DFT results

| crystal | space group | method | result |
|---|---|---|---|
| TaNb2S6 | Cm | rVV10 | bulk modulus 52 GPa |
| GaGeTe | C2/m | r2SCAN+rVV10 | volume 27.7 Å³/atom |